Calculated properties

wurtzite AlN, carbon on the nitrogen site paired with lithium on the aluminum site, charge -2, spin 1/2, about C3v symmetry, nucleus: Li with 3 N at 1.99 to 2.00 Å and 1 C at 2.21 Å, part of the defect, 2.21 Å from the atom with the most spin; DD-PBE0 on HSE06 geometries; ⁷Li isotropic hyperfine coupling constant: 13.9 MHz; lithium-7 axial hyperfine parameter (A∥ − a_iso)/2: 4.27 MHz; nuclear quadrupole coupling constant of lithium-7: -0.26 MHz; Voronoi spin population of the atom: 0.077 electrons